* Ca4La3YZn4 intermetallic (Cm): optB88-vdW (remark: doubtful: it includes the strain energy of another functional's geometry) mixing energy relative to CaLaZn and CaYZn in the I4mm structure 5.359 meV atom⁻¹
* Ca4LaY3Zn4 intermetallic (Cm): DFT (LDA) (remark: doubtful: it includes the strain energy of another functional's geometry) mixing energy relative to CaLaZn and CaYZn in the I4mm structure 6.385 meV atom⁻¹
* Ca2LaYZn2 intermetallic (Pm): DFT (LDA) (remark: doubtful: it includes the strain energy of another functional's geometry) mixing energy relative to CaLaZn and CaYZn in the I4mm structure 13.41 meV atom⁻¹